Computed values

Task: estimate the PBE result for the (100) face of PdNi2 (Immm, #71) (4.0-Å-thick slab).
Answer: mean distance to the nearest neighbour 2.435 Å, distance between the film's outermost nuclei 2.723 Å and shortest distance between two atoms 2.323 Å

Q: What does PBE give for the (010) face of Nb2Se3 (P21/m, #11) (6.9-Å-thick slab)?
A: The mean distance to the nearest neighbour is 2.498 Å, the distance between the film's outermost nuclei is 6.230 Å and the shortest distance between two atoms is 2.417 Å.

Task: estimate the PBE+D3(BJ) result for a sheet of gamma-In2S3 (P-3m1) (2 layers).
Answer: mean distance to the nearest neighbour 2.581 Å, height between the outermost atoms 15.00 Å and mean spacing of the layers 8.962 Å

Q: What does PBE give for the (110) face of ZnO (F-43m, #216) (6.5-Å-thick slab)?
A: The mean distance to the nearest neighbour is 1.929 Å, the distance between the film's outermost nuclei is 4.927 Å and the shortest distance between two atoms is 1.881 Å.

Q: What does PBEsol give for the (11-20) surface of FeSe (P63/mmc) (5.6 Å film)?
A: The mean distance to the nearest neighbour is 2.310 Å, the distance between the film's outermost nuclei is 3.792 Å and the shortest distance between two atoms is 2.271 Å.

Task: estimate the r2SCAN+D3(BJ) result for a two-dimensional structure of ordered HfS0.5Se1.5 (Pm, #6) (2 layers thick).
Answer: mean distance to the nearest neighbour 2.599 Å, height between the outermost atoms 9.321 Å and mean spacing of the layers 6.169 Å

Q: What does PBE give for the (11-20) face of InGaAsSb (R3m, #160) (8.8-Å-thick slab)?
A: The mean distance to the nearest neighbour is 2.575 Å, the distance between the film's outermost nuclei is 7.202 Å and the shortest distance between two atoms is 2.455 Å.

Q: What does PBEsol give for the (100) face of NbSiAs (P4/nmm, #129) (10.4-Å-thick slab)?
A: The mean distance to the nearest neighbour is 2.564 Å, the distance between the film's outermost nuclei is 8.691 Å and the shortest distance between two atoms is 2.431 Å.

Q: What does PBEsol give for the (100) surface of SrCa2F6 (I4/mmm) (5.9 Å film)?
A: The mean distance to the nearest neighbour is 2.335 Å, the distance between the film's outermost nuclei is 3.964 Å and the shortest distance between two atoms is 2.250 Å.

Q: What does rev-vdW-DF2 give for a two-dimensional structure of WCrO6 (P4/n, #85) (2 layers thick) (remark: doubtful)?
A: The mean distance to the nearest neighbour is 1.724 Å, the height between the outermost atoms is 16.97 Å and the mean spacing of the layers is 8.550 Å.

Q: What does PBEsol give for the (110) face of TiMg (Pm-3m, #221) (14.1-Å-thick slab)?
A: The mean distance to the nearest neighbour is 2.765 Å, the distance between the film's outermost nuclei is 13.83 Å and the shortest distance between two atoms is 2.626 Å.

Task: estimate the PBEsol result for a thin film exposing the (100) face of SnO2 (approx. thickness 11 Å, Se instead of the outermost O).
Answer: mean distance to the nearest neighbour 2.113 Å, height between the outermost atoms 12.03 Å and distance from a replaced site to the nearest atom of the rest of the film 2.571 Å